Calculated properties

Crystal, System, Functional, Remark, Binding energy (positive if bound) relative to 2 free F atoms (Fermi level at the VBM of amorphous HfO2) [eV], Binding energy (positive if bound) relative to 2 free F atoms (Fermi level at mid-gap of amorphous HfO2) [eV]
"V_O + 2 F near the amorphous HfO₂/amorphous SiO₂ interface, model 2", "within non-crystalline HfO₂, 1.0 Å from interface no. 1", HISS, one site in one model; a lower structure may be missing; not checked against measurements, 3.75, 10.11